First-principles data

With PBEsol ΔSCF on r2SCAN+rVV10 geometries, we obtain for a surface O atom (bonded to 3 La, and to Si of the adsorbate; 0.5 Å above the adsorbate-free surface's top heavy atom) beside reacted Si2H6 (split into SiH3 (on O) and SiH3 (on La)) on bare hexagonal La2O3(0001) (coverage 0.83 per nm²) (remark: its lab check passed, but had no case like this; the substrate's O line converged slowly; other products may be lower; a little less sure, as it converged slowly) a XPS chemical shift of O 1s from the substrate component of 2.09 eV.

With G0W0@ωB97X-D3(BJ)//ωB97X-D3(BJ), we obtain for gaseous SiFBrI (name: bromofluoroiodosilyl radical) (remark: not checked against measurements) an EB of occupied level 13 (numbered from the HOMO, degenerate levels grouped) of 24.9 eV and an EB of occupied level 14 (numbered from the HOMO, degenerate levels grouped) of 37.6 eV.

Calculations on the etch step (*O)SiF3 + H(g) → *O• + SiHF3(g) (H• breaking the last Si-O back bond, from the Si side; once the site has reacted with 2 HF) on amorphous SiO2 with 4.1 F per nm² (at a site where one Si atom starts bonded to F at 1.56, F at 1.57, F at 1.57, O at 1.60 Å, 1.45 nm² cell) with HSE06-D3(BJ)//r2SCAN+rVV10 (remark: this method missed its lab check on barriers; one patch of a glass that a learned potential made; one site of one small amorphous model; other bonds change too; semilocal DFT tends to lower or remove radicals' barriers; the surface is metastable, as it has a lower form) yield an Ea from an intermediate of 2.09 eV, a TS energy relative to separated reactants of 2.03 eV, a reverse barrier from an intermediate of 1.59 eV and an overall activation barrier including product desorption (maximum energy increase from any state to a subsequent one) of 2.31 eV.

With HSE06 + transition-state theory with r2SCAN prefactors, we obtain for oxygen vacancy, amorphous InGaZnO4, 270 K/ps cooling (site-averaged value) (remark: a learned potential made the glass; not checked against measurements; leaves out hops that are too fast for the theory, which lowers the mean) a log10 vacancy hopping rate [s⁻¹], lowest-Ea jump, charge +2, 100 °C of 3.8 and a log10 vacancy hopping rate [s⁻¹], lowest-Ea jump, charge +2, 250 °C of 6.4.

Calculations on the dissociation SiH3Cl* → SiH2Cl* + H* on the mixed Ru/Si-terminated RuSi(110) surface (CsCl structure) precovered with 2.1 tmm per nm² (0.97 nm² cell, tmm: trimethylenemethane) with harmonic transition-state theory on rev-vdW-DF2 (remark: this method missed its lab check on clean surfaces' barriers; it may split as it lands) yield a log10 of the rate constant of the forward reaction in s⁻¹ at 200 °C of 10.5, a log10 of the rate constant of the forward reaction in s⁻¹ at 300 °C of 11.0 and a log10 of the rate constant of the forward reaction in s⁻¹ at 400 °C of 11.4.

Calculations on migration of the P interstitial in iridium oxide IrO2 in P42/mnm (fastest diffusion direction [001], 1 bar P2, dilute limit assumed, compound formation neglected) with r2SCAN+rVV10 + harmonic transition-state theory on rescaled r2SCAN geometries and vibrations (remark: not checked against measurements; one saddle of the network is mostly a move of host atoms, with an assumed prefactor; reaching this path from the most stable site may cost more) yield a common logarithm of the permeability coefficient in atoms per metre per second at 100 °C of -22.8, a common logarithm of the permeability coefficient in atoms per metre per second at 400 °C of -5.0 and a common logarithm of the permeability coefficient in atoms per metre per second at 800 °C of 3.4.

Calculations on Zr–N bond breaking by acid (H3O⁺) hydrolysis at an oxidized zirconium nitride surface in water (cluster model: Zr(OH)3-NH2) (hydrolytic pathway, 1 M etchant, 3 added explicit waters) with ωB97M-V/C-PCM//B3LYP-D4 (remark: this method missed its lab check; the metal has fewer neighbors than in many solids, so may react far more easily than its film; the metal may hold too few waters; ωB97M-V's barriers on metals are below measured ones) yield an overall free-energy barrier ΔG‡ (25 °C, largest climb from the reactants or any earlier minimum) of 53.0 kJ mol⁻¹ and a log10 k (Eyring, per bond, k in s⁻¹, 25 °C, 1 M etchant) of 3.5.

Calculations on As-doped Σ5 (310)[001] symmetric tilt grain boundary of bcc Mo (energetically preferred interstitial position, 0.78 nm² of boundary area per solute atom) with r2SCAN (remark: this method missed its lab check) yield an impurity segregation energy with respect to the substitutional position in bulk Mo (negative = attractive) of -0.22 eV.

With r2SCAN, we obtain for an O atom (bonded to 3 Ga; 3.30 Å from the defect) at interstitial H (charge +1; as a hydroxyl; nearest metals Ga at 2.5 Å, Ga at 2.6 Å, Ga at 3.1 Å, Ga at 3.4 Å and Ga at 3.5 Å) in Ga-Zn-O in the amorphous phase (Ga:Zn at. ratio 5:1) (remark: such values missed their lab check; a learned potential made the glass) an oxygen-17 quadrupolar coupling C_Q of 5.60 MHz and an EFG tensor asymmetry of 0.15.

Calculations on an O atom (bonded to 3 In and 1 Zn; 2.91 Å from the defect) at an O vacancy holding one H (charge +1; as H on metal; the missing O was bonded to 3 In and 1 Ga; nearest metals Ga at 1.9 Å, In at 2.2 Å, In at 2.3 Å, In at 2.7 Å and Zn at 3.0 Å) in amorphous In-Ga-Zn oxide (In:Ga:Zn = 3:1:2) with r2SCAN (remark: such values missed their lab check; a learned potential made the glass) yield an oxygen-17 quadrupolar coupling C_Q of -2.42 MHz and an EFG tensor asymmetry of 0.86.

Calculations on the (S_C + C_i) complex in C in Fd-3m (charge state +1, total spin 1/2, approximate point group C1) with PBEsol on HSE06 geometries yield a total spin population on the C atoms of 0.98 electrons and a total spin population on the S atoms of 0.02 electrons.

Calculations on the Si–N bond-breaking reaction between OH⁻ and a cluster mimicking silicon nitride (SiF3-N(SiH3)2) under aqueous conditions (no additional explicit H2O molecules, 1 mol/L etchant, associative route) with PBE0-D3(BJ)/SMD//B3LYP-D4 (remark: this method missed its lab check; the change with temperature is unreliable; with so few waters the barrier may be far off; ωB97M-V's Si-N barriers are far below those from measured etch rates) yield a log10 k (Eyring, per bond, k in s⁻¹, 80 °C, 1 M etchant) of -0.6.

Calculations on the (Ge_Al + V_N) complex in aluminum nitride AlN (charge +1, spin 1/2, about Cs symmetry, nucleus: Ge with 3 N at 1.93 Å, part of the defect and with the most spin) with PBEsol on HSE06 geometries (remark: the isotropic part lacks core polarization) yield a ⁷³Ge Fermi contact hyperfine interaction of -395 MHz and a ⁷³Ge dipolar hyperfine constant T (A∥ = a_iso + 2T) of -8.23 MHz.

Calculations on an O atom (bonded to 1 Ti at 2.04 Å, 2 Hf at 2.12 to 2.20 Å and 1 La at 2.51 Å; bonded to the added La; 2.1 Å into the amorphous HfO2 from the electrode's outer plane) at La on Hf's site (2.7 Å into the amorphous HfO2 from the electrode's outer plane) in a stack of Ti3AlC(001)/amorphous HfO2/Ti3AlC(001) with LAK ΔSCF on r2SCAN geometries (remark: atoms' shifts narrowly missed their lab check; one small model of the interface; the stack's own moments are left out; the shift's zero is unsure by a few tenths of an eV) yield an O 1s binding energy minus its average over sites 3 to 5.5 Å from the metal in amorphous HfO2 without the defect of -0.16 eV.

Calculations on Fe on Si's site in zinc-blende SiGe in F-43m (an ordered alloy, charge -2, spin 2, about Td symmetry) with PBEsol on HSE06 geometries (remark: a mean over unlike nuclei or directions) yield a total spin population on the Fe atoms of 3.23 electrons, a total spin population on the Ge atoms of 0.45 electrons and a total spin population on the Si atoms of 0.32 electrons.

With r2SCAN, we obtain for polar orthorhombic Hf0.5Zr0.5O2 (space group Pca2_1) with 3.12% of the cations replaced by Ca and 3.12% by W (stress-free, Hf15Zr15CaWO64 SQS supercell, one configuration) a mean static k value at fixed strain of 24.6, a long-axis (a) static dielectric constant, strain-clamped of 21.2, an εb at fixed strain (static) of 26.7 and a static relative permittivity εr along the polar c-axis at constant strain of 26.1.